According to TASK, oxygen vacancy with incorporated nitrogen near the interface between amorphous HfO$_2$ and the amorphous InGa$_3$Zn$_2$O$_8$ beneath it (0.1 Å from interface 2 on the amorphous HfO$_2$ side) (remark: one site in one model; a metastable level in HSE06; the glass itself may hold the carrier; the same calculation in HSE06 missed its lab check) has a thermodynamic transition level ε(0/-1) relative to the valence band maximum of amorphous InGa$_3$Zn$_2$O$_8$ of 0.45 eV. At the RPBE + dilute-defect thermodynamics with r²SCAN vibrations level, a vacant molybdenum site (VMo) in trimolybdenum silicide (Mo$_3$Si) in Pm-3n (remark: the same calculation in r2SCAN missed its lab check on diffusion in compounds) shows a log10 of the equilibrium defect concentration per lattice site at 400 °C in the stoichiometric crystal of -13.0, a lg c$_d$ at thermal equilibrium, 400 °C, +0.2 at.% Mo off stoichiometry, c$_d$ per lattice site of -15.1 and a lg c$_d$ at thermal equilibrium, 400 °C, +0.2 at.% Si off stoichiometry, c$_d$ per lattice site of -10.9. According to RPBE, interstitial F at the coincidence interface of RuAl(110) with N-terminated TiN(111) (one solute atom per 1.64 nm², matched at 13:21 surface cells, rotated by 11.3°, TiN strained by 1.7% and -1.2%) (remark: not checked against measurements; an idealized interface, with no sites tried inside the TiN; a lower, rearranged form isn't counted) has an energy of the solute at its most stable segregation site minus that at an interstitial site in bulk RuAl of -1.62 eV. At the harmonic transition-state theory on rev-vdW-DF2 level, the surface reaction NHN_ads → N$_2$_ads + H_ads on single-crystal Ru(10-15) (remark: this method missed its lab check on barriers) shows a log10 of the forward rate constant in s⁻¹ at 200 °C of 3.5, a log10 of the forward rate constant in s⁻¹ at 300 °C of 5.3, a log10 of the forward rate constant in s⁻¹ at 400 °C of 6.5 and a log10 of the reverse reaction rate per site in s⁻¹ at unit coverages and 300 °C of 1.7. At the rev-vdW-DF2 level, the CH$_3$N(CH$_3$)CHC(CH$_3$)O* → CH$_3$N(CH)CH$_3$* + CH$_3$CO* step on the Ni-terminated (100) facet of δ-Ni$_2$Si, indexed with b < a < c shows a d$_{TS}$(C–C) of the breaking bond of 1.81 angstrom, a transition-state imaginary-mode wavenumber with immobile slab atoms, sign dropped of 380 cm-1, a net Bader charge of the adsorbate at the transition state of -0.33 e and a ΔZPE‡ (forward) of -0.11 eV. According to r²SCAN+rVV10 with PBEsol's Born charges and ε∞, TiO$_2$ (anatase, 8 f.u. cell, 3 Hf in place of Ti) (P2, one SQS relaxed to σ$_{ij}$ = 0, ideal anatase frame with a ≤ b, single domain, 0 K, constant strain) (remark: this method missed its lab check; a very soft mode makes the permittivity uncertain along one axis) has a smallest principal static dielectric constant ε$_s$,min of 21.6, an intermediate principal value of the static permittivity tensor of 100 and a largest principal static dielectric constant of 159. At the PBE0-D3(BJ)//ωB97X-D3(BJ) level, the reaction Ru(O$_2$CH)$_3$(g) → Ru(O$_2$CH)$_2$(g) + O$_2$CH(g) (remark: not checked against measurements) shows a ΔE$_{diss}$(0 K) of 3.14 eV. At the PBEsol level, Si at the Σ5 (310)[001] symmetric tilt grain boundary in fcc Rh (one solute atom per 0.91 nm²) (remark: the same calculation in r2SCAN missed its lab check) shows an E$_{seg}$ at the most favorable segregation site, relative to a substitutional site in bulk Rh (negative if bound) of -0.70 eV.